Computed values

[DFT-r2SCAN] Ba1 N3 V1 [No. 63], pressure: 16 GPa: DOS near EF (about ±0.2 eV) = 0.163 states/eV per atom
[DFT-PBEsol] Ag1 In1 Pd1 Zn1 [No. 216] (remark: without LO-TO splitting): highest phonon wavenumber at q = 0 (without LO–TO splitting) = 160 1/cm
[DFT-r2SCAN] In1 Te2 Y1 [No. 8]: average volume per atom = 34.5 Å^3/atom
[DFT-PBEsol] K2ScSbTe3S [Pm], +2.4% uniaxial strain along [001]: strain energy per atom = 2.215 meV per atom, uniaxial stress (tension positive) = 0.949 GPa
[r2SCAN+rVV10] Hf1 Pt1 S6 Sn1 [No. 156]: density ρ = 5.899 g cm⁻³, ⟨dNN⟩ = 2.499 Å, lattice parameter a = 3.607 Å, c = 17.10 Å, mean Sn-site bond distance (CN = 6) = 2.557 Å
[DFT-HSE06] K2Pd2PtTe4 [C2/m]: mean nearest-neighbour (NN) distance of platinum for a coordination number of 4 = 2.624 Å, mean nearest-neighbour (NN) distance of palladium for a coordination number of 4 = 2.621 Å
[DFT-PBEsol] HfZr4Au [P4/mmm]: C33 = 145.9 GPa, C44 = 61.58 GPa, Hill-averaged Poisson ratio = 0.340, polycrystalline longitudinal sound velocity = 4.131 km/s, transverse acoustic velocity vT in polycrystalline form = 2.036 km/s, θD from the mean sound velocity = 246.2 K
[DFT-r2SCAN] Na2 O4 Sb1 Y1 [No. 10]: mean Sb-site bond distance (CN = 6) = 2.342 Å